Calculated properties

| Compound | Case | Theory | Remark | Result |
|---|---|---|---|---|
| the reaction Al(CH3CH(CH2)CH3)2Br* → Al(CH3CH(CH2)CH3)2* + Br* on Al-terminated D023-ZrAl3(110) | - | harmonic transition-state theory on RPBE//rev-vdW-DF2 | a lower path, on which other bonds change too, may exist | log10 of the rate constant of the forward reaction in s⁻¹ at 200 °C 10.7; log10 of the rate constant of the forward reaction in s⁻¹ at 300 °C 11.0; log10 of the rate constant of the forward reaction in s⁻¹ at 400 °C 11.2; log10 k$_{b}$ (s⁻¹ per site, unit coverages) at 300 °C 7.9; log10 of the reactive sticking coefficient at 300 °C -6.5 |
| Al$_{0.25}$Ga$_{0.75}$N capped with Si$_{3}$N$_{4}$ on its polar surfaces | N atom (bonded to 4 Si at 1.73 to 1.97 Å; 3.0 Å from the defect's centre; 4.1 Å into the amorphous Si3N4 from the interface at the N face (000-1) of Al0.25Ga0.75N) at interstitial H (charge -1; 5.4 Å into the amorphous Si3N4 from the interface at the N face (000-1) of Al0.25Ga0.75N) in a stack | HSE06 | one small model of the interface; includes a wider rearrangement of the stack | N IAO charge (ground state) -1.04 e |